CoPd2Pt4 in No. 160 | EAM (force field) | K0: 258 GPa
PdSe2 in Pa-3, at 2 GPa | SG4 | density of states N(E) averaged over approximately EF ± 0.4 eV: 0.553 states/eV per atom
Li2MgCl2Br2 in No. 65 | HSE06 | calculated E_gap: 6.30 eV
Hg5S3Se2 in No. 8, under uniaxial strain of +2.4% in the [010] direction | r2SCAN | strain energy: 1.915 meV per atom | σ_uniaxial (tensile > 0): 0.960 GPa